When the (331) face of Ti$_{2}$MnCo in Fm$\bar{3}$m, no. 225 is calculated with DFT-r2SCAN, the work function Φ is 3.90 eV.

When PuCuHg in P$\bar{6}$2m, no. 189 is calculated with DFT-r2SCAN, the mean atomic volume is 21.4 Å^3/atom.

When AgIn4GeSb3 in P-43m is calculated with a learned potential, on a structure that the potential relaxed and DFT didn't, the V$_{MLIP}$ (MLIP-relaxed geometry, not DFT-relaxed) is 29.52 Å^3/atom, the MLFF formation energy E$_{form}$ of the MLFF-optimised structure without DFT re-optimisation is -0.024 eV atom⁻¹ and the MLIP energy above competing phases (MLIP-relaxed structure, no DFT relaxation) is 116 meV atom⁻¹.

When the (110) face of MnMoN in Pmn2$_{1}$, no. 31 is calculated with DFT-PBEsol, the surface energy per unit area is 2.00 J m⁻².